| Crystal | Space group | System | Functional | Remark | Ionization potential (IP) [eV] |
|---|---|---|---|---|---|
| GaAlSe3 | - | neutral Se vacancy (next to 2 Al and 1 Ga) in a sheet, 60-atom cell | r²SCAN | doubtful | 5.87 |
| BaZnSe2 | P42/m | (101) surface, 12.8 Å film | GGA-PBEsol | - | 5.33 |
| Al2Si2O7 | - | (010) slab, about 12 Å thick (on the ordered crystal's own axes), with In for the outermost Al | HSEsol | - | 7.20 |
| Ba2PI | R-3m | (11-20) surface, 4.7 Å film | vdW-DF-C09 | - | 2.67 |
| Hg3STe2 | Cmc21 | (010) surface, 7.7 Å film | r2SCAN+D3(BJ) | - | 5.28 |
| Rb2AuCl | R-3m | (10-10) surface, 8.1 Å film | optB88-vdW | - | 3.44 |
| (010)-oriented KNa2P surface | Pmmn | 16.0 Å film | GGA-PBEsol | - | 2.64 |
| (101)-oriented tetragonal hafnium dioxide surface | - | 5.8 Å film | HISS+SOC | - | 8.20 |
| (010)-oriented Tl2PdHgCl6 surface | C2/m | 10.2 Å film | HSE | - | 7.25 |
| Sn3PtS8 | P2/m | two-dimensional (2D) nanosheet, 1 layer | rev-vdW-DF2 | - | 6.55 |
| Hf5S6Se4 | C2/m | two-dimensional (2D) nanosheet, 2 layers | HISS | - | 6.89 |
| (10-10)-oriented Sr2CdO3 surface | P-3m1 | 15.4 Å film | sX-LDA | doubtful: the cells may differ in a second way, such as a distortion that only some of them made, so their differences needn't come from the stated change | 4.40 |
| cesium hexabromouranate(IV) (Cs2UBr6) | Fm-3m | (111) surface, 12.7 Å film | HISS | - | 7.29 |
| YScTe3 | P21/m | (010) surface, 8.4 Å film | optPBE-vdW | - | 5.82 |
| AuHS | Aem2 | two-dimensional (2D) nanosheet, 3 layers | LDA | - | 5.02 |
| Mg4CuO5 | I4/mmm | (110) surface, 8.4 Å film | HSE | - | 3.78 |
| strontium arsenide (Sr3As2) | P-3m1 | (0001) surface, 13.5 Å film | WC | - | 2.35 |
| Ag3PSe4 | Pmn21 | (100) surface, 7.8 Å film | GGA-PBEsol | - | 5.42 |
| (100)-oriented Cs3AuGe4 surface | Pmmn | 10.7 Å film | HSE | - | 2.66 |
| (010)-oriented Pb5CdS6 surface | C2/m | 12.3 Å film | GGA-PBEsol | - | 4.62 |
| Sn2GeSi | P21/m | (001) surface, 7.0 Å film, hydrogen-capped | PBEsol+D3(BJ) | - | 4.50 |
| A-type Y2O3 | P-3m1 | (10-11) surface, 22.1 Å film | HISS | - | 2.83 |
| germanium oxide (GeO2) | C2/m | (001) surface, 10.6 Å film | SOGGA | - | 8.19 |
| (11-20)-oriented delafossite SmCuO2 surface | - | 3.6 Å film | r²SCAN | - | 4.45 |